r2SCAN run on orthorhombic MgSiP2 (Pna21) finished: G = 37 GPa, Young's modulus = 96 GPa
the study of adsorption in BEEF-vdW (on RPBE's structures) run on orthorhombic Nb2N3(100) surface (Pnma), slab: large finished: Bayesian error estimate σ for the adsorption energy of oxygen (BEEF-vdW) = 0.24 eV
r2SCAN run on L21 AlCu2Sc(111) surface finished: surface energy per unit area = 1.7 J/m^2
r2SCAN run on Ti3O3N2 (Cmcm), (110) surface finished: IP = 6.3 eV
RPBE run on TaMnGa4Al2 (P-4m2), (001) surface finished: H adsorption energy (RPBE) = -0.36 eV
r2SCAN+rVV10 run on tetragonal AgI(116) surface (I4/mmm) (remark: perhaps lowered by a distortion) finished: surface energy per unit area = 0.3 J/m^2
r2SCAN run on chalcopyrite BeGeP2(213) surface (remark: may be polar) finished: surface energy per unit area = 1.3 J/m^2
r2SCAN run on cubic Mg23La6 (Fm-3m) finished: magnetic moment = 0.0 μ_B/atom
r2SCAN+rVV10 run on RbHf4N5 (R-3m) finished: crystal density = 10.98 g/cm^3, E_compound − E_competing phases = 24 meV per atom, cohesion energy = 6.91 eV/atom, DOS at E_F = 0.16 per eV per atom
r2SCAN+rVV10 run on Pb2BiO2I2F (P4/nmm) finished: magnetic moment = 0.0 μ_B/atom
r2SCAN+rVV10 run on orthorhombic InTl2Se3(310) surface (Ibam) finished: surface energy per unit area = 0.3 J/m^2
r2SCAN run on orthorhombic AlPt2Ge (Pmc21) finished: crystal density = 12.75 g/cm^3, E_compound − E_competing phases = 17 meV per atom, cohesion energy = 5.48 eV/atom, DOS at E_F = 0.21 per eV per atom
HSE06 run on LiAg24Ca7F48 (P1) finished: theoretical band-gap energy = 1.1 eV
PBEsol run on YZrAs2 (R-3m) finished: magnetic moment = 0.0 μ_B/atom
r2SCAN run on Fe2P-type Pt2Ge (P-62m) finished: G = 33 GPa, Young's modulus = 94 GPa
r2SCAN run on triclinic Sr8Ca8Y7Ru8O48B (P1) finished: bulk modulus B = 135 GPa